{"formula": "single gas-phase pair of neutral Tc and Pt atoms", "case": "lowest electronic state found, classical scattering by the repulsive part of the potential, by centre-of-mass energy", "xc": "scalar-relativistic CCSD(T)", "remark": "not checked against measurements; less sure, as one determinant describes the pair poorly", "diffusion cross-section Q⁽¹⁾ at E = 100 eV [Å²]": 4.96}
{"formula": "GaAs(001)-β2(2×4), clean", "case": "reaction AsH3(g) → AsH2* + H* (dissociative adsorption; AsH2 goes to the Ga atom and H to the As atom) at a threefold atom at the trench's edge and the dimer atom that it bears (bare Ga and bare As), 2.55 nm² cell", "xc": "rev-vdW-DF2//r2SCAN+rVV10", "remark": "not checked against measurements", "adsorption energy of the reactant before it reacts (negative values mean binding) [eV]": -0.52, "E_rxn (product vs. separated reactants) [eV]": -0.75}
{"formula": "initially bare RuO2(110), after replacing 0.9 O per nm² by 2 Cl each", "case": "1.18 nm² cell", "xc": "r2SCAN+rVV10", "remark": "from a provisional projection", "average Ru-O back-bond ICOHP before surface modification (bonds that stay intact, surface Ru that receives 1 added Cl) [eV]": -4.02, "mean ICOHP of remaining ruthenium–oxygen back bonds after the modification at surface Ru attached to 1 added Cl [eV]": -3.99}
{"formula": "w-AlN", "case": "(C_N + O_N) complex, in its lowest form at each charge", "xc": "DFT (r2SCAN)", "remark": "its two charges lie on unlike sites or axes; not checked against measurements", "(0/+) defect level above the top of the valence band [eV]": 0.70, "pressure coefficient of the (+1/0) transition level relative to the valence band maximum [meV/GPa]": 0, "linear pressure coefficient of E_CBM − ε(+1/0) [meV/GPa]": 42}